Task: estimate the kinetic Monte Carlo on BEEF-vdW (VASP) result for the oxygen adlayer formed by exposing Nb(110) to 100 langmuirs of O2 at 350 K.
Answer: oxygen coverage 1 ML

Q: What does kinetic Monte Carlo on the mean of r2SCAN and BEEF-vdW give for the monolayer Pt/Ir(111) surface with oxygen adsorbed from 1000 L of O2 at 450 K?
A: The oxygen coverage is 0.00 ML.

Task: estimate the kinetic Monte Carlo on r2SCAN (our DFT code) result for the monolayer Rh/Ir(111) surface with oxygen adsorbed from 10 L of O2 at 450 K.
Answer: oxygen coverage 0.24 ML